Simulation summary

r2SCAN+rVV10 gives a slab model of the orthorhombic Pca21 Hf0.5Zr0.5O2 (101) surface (free-standing, 8 cation layers) (polar axis c, Hf and Zr in alternate planes, with 3 HCl taken up on each face per 37 Å² cell) (remark: not checked against measurements; it may have no barrier to the lower form; only metastable) a mean cation Bader charge in cation layer 1 (counted from the polarization's positive face) of 2.59 e, a mean cation Bader charge in cation layer 2 (counted from the polarization's positive face) of 2.64 e, a mean cation Bader charge in cation layer 3 (counted from the polarization's positive face) of 2.66 e, a mean cation Bader charge in cation layer 4 (counted from the polarization's positive face) of 2.67 e, a mean cation Bader charge in cation layer 5 (counted from the polarization's positive face) of 2.68 e and a mean cation Bader charge in cation layer 6 (counted from the polarization's positive face) of 2.67 e.